Relaxed structures from a DFT study of GaAlAs2 (P-4m2) with Si on 6.25% of the As sites (1.4×10²¹ cm⁻³); ordered alloy, periodic array of neutral dopants, at the undoped r2SCAN lattice

They can include metastable forms, forms that only their symmetry keeps from distorting, and reference structures, such as a clean host or a free molecule. Many lattices were held, and may come from another functional.

A doped cell (Al8Ga8SiAs15), relaxed in r2SCAN on the undoped crystal's lattice:
{"group": "Fmm2", "cell": {"a": 16.057, "b": 16.057, "c": 11.338}, "sites": [["Al", "8c", 0, 0.1237, 0.6261], ["Al", "8c", 0, 0.1247, 0.124], ["Al", "16e", 0.2497, 0.1246, 0.6254], ["As", "4a", 0, 0, 0.2495], ["As", "8b", 0.25, 0.25, 0.2495], ["As", "8c", 0, 0.2497, 0.2493], ["As", "8d", 0.2499, 0, 0.7507], ["As", "16e", 0.1249, 0.1254, 0.5], ["As", "16e", 0.1255, 0.1246, 0.0004], ["Ga", "8d", 0.1214, 0, 0.8714], ["Ga", "8d", 0.1249, 0, 0.3753], ["Ga", "16e", 0.1249, 0.2494, 0.8749], ["Si", "4a", 0, 0, 0.7495]]}
